Simulation summary

1. stepped silicon (001)-(2×1) surface, rebonded SB edge structure, all other surface sites capped by H, reaction AsCl3(g) → AsCl2* + Cl* (dissociative adsorption) at two neighbouring rebonded atoms at a step's foot (bare Si and bare Si), 4.73 nm² simulation cell: ωB97M-V//r2SCAN+rVV10 (remark: not checked against measurements) reactant adsorption energy (negative if bound) -1.67 eV, reaction energy relative to the separated reactants -3.73 eV